Computed values

Formula, Case, Theory, Remark, out-of-plane IR intensity per cell [km/mol]
pristine (0001) facet of alpha-Al₂O₃, "band of the rock of CH3 bonded to Si (the higher in wavenumber of 2 such; 2 modes per cell) at the reacting site after the step SiMe2(NMe2)2 → SiMe2(NMe2)* + NMe2*, cell covering 1.4 square nanometres", DFT-PBEsol, "not checked against measurements; other bonds also changed, which the equation doesn't show; the product may have lower forms", 77
bare Rh(111), "band of the Si-H stretch of SiH bonded to three Rh (one mode per cell) at the reacting site before the step SiH3* → SiH2* + H* (earlier: SiH4 dissociates at its bond to H), 1.0 nm² cell", DFT-PBEsol, "not checked against measurements; two H had left the Si atom beforehand, which the equation doesn't show", 29